Calculated properties

r2SCAN run on Ba6Ga3O (Cmc2_1) finished: crystal density = 4.32 g/cm³, ΔE vs. competing phases = 90 meV atom⁻¹, E_coh per atom = 3.13 eV per atom, Fermi-level density of states = 0.36 per eV per atom
r2SCAN run on Sr2Zn5Si3 (P4mm) finished: net magnetic moment μ = 0.0 μB/atom